crystal & symmetry & system & method & volume per atom [A^3/atom] \\
\hline
Ru11Pt & No. 25 & +0.75% uniaxial deformation along [100] & r2SCAN & 14 \\